First-principles data

At the GGA-PBE level, Li<sub>3</sub>Ni<sub>4</sub>Al<sub>9</sub> in Pm-3m, no. 221 shows a V/N of 13.0 A^3/atom.
At the HSE level, KMnCrTe<sub>2</sub> in P4<sub>2</sub>/mmc, no. 131 shows a computed band gap of 1.51 eV.